Computed values

When interstitial oxygen near the interfaces of SiO2 with the two polar faces of 4H-SiC (model 3) (0.7 Å into the amorphous SiO2 from interface 1, the Si face, (0001), of 4H-SiC against SiO2, bonded to 1 C + 1 Si at charge +2, bonded to 2 Si at charge -2) is calculated with hybrid DFT (HSE06) (remark: one site in one model; this method missed its lab check), the Fermi level above the 4H-SiC VBM at which charge states +2 and 0 have equal formation energy is 0.45 eV, the energy of the 4H-SiC CBM above the +2/0 transition level is 2.69 eV, the trap energy ET − EV for the +2/0 transition, with respect to the a-SiO2 valence band is 3.00 eV and the depth of the (+2/0) defect level below the conduction band edge of amorphous SiO2 is 4.48 eV.